* yttrium scandium indium nitride Y2ScInN4 (R3m), (11-20) biaxial strain, ε = +1.2%: PET-MAD-S 1.6+D3(BJ) (machine-learned potential) E_strained − E_unstrained 4.407 meV atom⁻¹, average of the two in-plane principal stresses (tension taken as positive) 4.352 GPa
* Cd4Hg2SSe5 (P3m1), (11-20) biaxial strain, ε = +1.6%: Stillinger-Weber (force field) E_strained − E_unstrained 4.501 meV atom⁻¹, average of the two in-plane principal stresses (tension taken as positive) 1.612 GPa
* Tl3SbS3 (R3m), uniaxial strain ε = +2.25% along [11-20]: r2SCAN E_strained − E_unstrained 0.901 meV atom⁻¹, applied uniaxial stress (σ > 0 for tension) 0.410 GPa
* Mn2FePtNi12 intermetallic (Pmmm), (010) biaxial strain, ε = +1%: MACE-MPA-0 (machine-learned potential) E_strained − E_unstrained 1.739 meV atom⁻¹, average of the two in-plane principal stresses (tension taken as positive) 2.348 GPa
* Ni3Sn4 (C2/m), -1% uniaxial strain along [001]: MACE-MPA-0 (machine-learned potential) E_strained − E_unstrained 0.637 meV atom⁻¹, applied uniaxial stress (σ > 0 for tension) -1.132 GPa
* indium gallium phosphide In5GaP6 (P3m1), uniaxial strain ε = +0.75% along [0001]: PET-OMat-S+D3(BJ) (machine-learned potential) E_strained − E_unstrained 0.491 meV atom⁻¹, applied uniaxial stress (σ > 0 for tension) 0.848 GPa
* CsKGe2Br6 (Pm), uniaxial strain ε = -2% along [100]: PBEsol E_strained − E_unstrained 0.644 meV atom⁻¹, applied uniaxial stress (σ > 0 for tension) -0.278 GPa
* wurtzite cadmium monoxide, (11-20) biaxial strain, ε = +2%: PBE E_strained − E_unstrained 3.781 meV atom⁻¹, average of the two in-plane principal stresses (tension taken as positive) 1.857 GPa
* alpha-dimagnesium silicate, uniaxial strain ε = +1.5% along [100]: PET-MAD-S 1.6 (machine-learned potential) E_strained − E_unstrained 1.212 meV atom⁻¹, applied uniaxial stress (σ > 0 for tension) 2.483 GPa
* palladium(II) selenate (C2/c), shear strain of +2.4% between the [100] and [010] directions: PET-OMat-S (machine-learned potential) E_strained − E_unstrained 0.670 meV atom⁻¹, σ_shear 0.516 GPa
* magnesium cadmium selenide MgCdSe2 (P3m1), (11-20) biaxial strain, ε = +0.75%: PET-OMat-S (machine-learned potential) E_strained − E_unstrained 0.664 meV atom⁻¹, average of the two in-plane principal stresses (tension taken as positive) 0.502 GPa
* SiGe (P-3m1), (11-20) biaxial strain, ε = +1.6%: Tersoff (force field) E_strained − E_unstrained 6.032 meV atom⁻¹, average of the two in-plane principal stresses (tension taken as positive) 2.772 GPa